Calculated properties

formula, symmetry, system, functional, remark, activation energy for migration within the (001) plane [eV], upper limit on the migration energy for diffusion in all three dimensions [eV]
TaN (tantalum nitride), P6̄2m, Moᵢ diffusion, RPBE on r2SCAN geometries, not checked against measurements; a lower path may be missing, 1.93, 2.13